Crystal  Symmetry  System  Method  ab-plane electron-phonon resistivity at 300 K [μΩ cm]  Phonon-limited resistivity along the c axis at 300 K [μΩ cm]  Dimensionless electron–phonon coupling λ_el-ph  Electron mean free path (EMFP) at 300 K [nm]
LaAgGa₂Al  I-4m2  -  r2SCAN  15.81  30.15  0.274  13.29
MgSi₂  R-3m  -  PBEsol  35.58  17.52  0.612  6.503
LaCu  R-3m  on the lattice of SrCu  PBEsol  62.75  122.8  0.426  3.212
Ta₂GaC  R3m  -  r2SCAN  11.71  64.32  0.373  8.625